Computed values

We ran HSE06 hybrid DFT on amorphous silicon lanthanum magnesium oxynitride (Si0.56La0.29Mg0.15O0.962N0.495) (remark: a learned potential made the glass) and found that its calculated bandgap with tail states is 4.159 eV.

When a-AlYOx (Al:Y = 84:16) is calculated with r²SCAN+rVV10 (remark: a learned potential made the glass), the density is 3.599 g/cm^3, the E is 148.306 GPa, the ⟨CN_cation⟩ is 4.842, the average bond length is 1.919 Å and the ΔE_form is -3.338 eV/atom.

When a-B0.42Si0.4Al0.11Zn0.07O1.66 is calculated with r²SCAN+rVV10 (remark: a learned potential made the glass), the clamped-ion relative permittivity is 2.22 and the zero-frequency dielectric constant is 4.49.

We ran r²SCAN+rVV10 on amorphous Hf50Zr27Al13Nb10 oxide (remark: a learned potential made the glass; this method failed its lab check; its conductivities tend to be low) and found that its diffuson thermal conductivity (Allen-Feldman) at room temperature is 0.866 W/m·K and its heat diffusivity at room temperature is 0.347 mm²/s.

When Zr0.79B0.13Si0.08 amorphous alloy is calculated with r2SCAN meta-GGA (remark: a learned potential made the glass), the phonon heat capacity C_v(100 K) in the harmonic approximation is 0.202 J/g·K, the phonon heat capacity C_v(150 K) in the harmonic approximation is 0.250 J/g·K, the phonon heat capacity C_v(200 K) in the harmonic approximation is 0.276 J/g·K, the phonon heat capacity C_v(250 K) in the harmonic approximation is 0.292 J/g·K, the phonon heat capacity C_v(300 K) in the harmonic approximation is 0.302 J/g·K and the phonon heat capacity C_v(400 K) in the harmonic approximation is 0.313 J/g·K.

We ran r²SCAN+rVV10 on a-SiBCH (atomic ratio Si:B:C:H = 30:42:21:7, ρ = 2.500 g/cm³) (remark: a learned potential made the glass) and found that its phonon heat capacity C_v(500 K) in the harmonic approximation is 1.24 J/g·K and its phonon heat capacity C_v(600 K) in the harmonic approximation is 1.32 J/g·K.

When interstitial H in amorphous Si4O5N2 (mean over sites) is calculated with HSE06 hybrid DFT (remark: this method missed its lab check in oxides; a learned potential made the glass; HSE06 spreads holes too much in silica; only 2 of 6 sites gave a value), the ε_vert(-1→0) − E_VBM is 0.84 eV and the vertical charge transition level below the CBM, charge -1 to 0 is 4.80 eV.

When the point defect Al_Hf in amorphous aluminum-hafnium-oxygen (25 at.% Al, 12.5 at.% Hf and 62.5 at.% O) (average over sites) is calculated with HSE06 hybrid DFT (remark: this method failed its lab check; a learned potential made the glass; the carrier often lies away from the defect), the ε(0/1−) − E_v is 1.25 eV and the E_c − ε(0/1−) is 4.48 eV.